r2SCAN run on CsCl-type IrAl, Sc on the Ir site, 3.12% Sc finished: density of states within about 0.4 eV of the Fermi level = 0.340 states/eV per atom
HSE06 run on La2TeH4 in R-3m, P on the Te site, 14.3% P finished: net spin moment of the cell = 1 μB, largest spin moment on one atom = 0.298 μB
HSE06 run on GeSi6C6Sn in Cm, neutral Si vacancy (site 2 of 6), 28-atom cell, from the pure elements (remark: doubtful: it includes the strain energy of another functional's geometry) finished: defect formation energy = 0.72 eV
PBEsol run on intermetallic ZrNbRu2 in P4/mmm, Hf on the Zr site, 1 in 8 finished: substitution energy = -0.24 eV
r2SCAN run on intermetallic AgCu6 in Immm, (100) slab, 3.9 Å film finished: mean distance to the nearest neighbour = 2.475 Å, distance between the film's outermost nuclei = 2.880 Å, shortest distance between two atoms = 2.426 Å
mBEEF run on niobium sulfide (Nb3S4) in P63/m, C on the S site (4-fold site), 12.5% C finished: density of states within about 0.4 eV of the Fermi level = 0.385 states/eV per atom
HSE06 run on tin iodide (SnI2) in C2/m, ultrathin sheet, 1 layer finished: electron affinity = 3.60 eV
HSE06 run on rhombohedral LaAlO3, Er on the La site, 1 in 8 finished: calculated gap between filled and empty levels = 5.050 eV, net spin moment of the cell = 3 μB, largest spin moment on one atom = 2.973 μB
MACE-MPA-0 (machine-learned potential) run on intermetallic IrRhAl2 in Fm-3m finished: energy of formation = -1.03 eV/atom
r2SCAN run on platinum palladium telluride (PtPd3Te8) in P-3m1, S on the Te site (site 4 of 4), 12.5% S finished: lattice constant a = 4.008 Å, lattice constant c = 20.83 Å, mean distance from the doped site to its 3 nearest neighbours = 2.566 Å, change in volume per atom = -3.974 %
PBEsol run on K2MgC2O6 in R-3m, B on the C site, 1 in 8 (remark: doubtful: the moment doesn't fit the electron count, so bands are partly filled on this k-mesh) finished: net spin moment of the cell = 0.841 μB, largest spin moment on one atom = 0.156 μB
r2SCAN run on Ta2V2Cr7WMo4 in I-42m finished: volume = 13.8 Å³/atom
EAM (force field) run on Pd5Al2 in C2/c (remark: without LO-TO splitting) finished: top optical phonon = 288 cm-1
PBEsol run on intermetallic Fe3Co2Pt3Ni4 in Pm, neutral vacant Co site (next to 4 Fe, 2 Ni and 6 Pt), 24-atom cell, from the pure elements finished: defect formation energy = 1.44 eV
HSE06 run on intermetallic Fe3Pt, (100) thin film, about 7 Å thick finished: work function = 4.43 eV
HISS run on intermetallic LiBaBi in P4/nmm, (100) slab, 14.9 Å film finished: ionization energy = 3.07 eV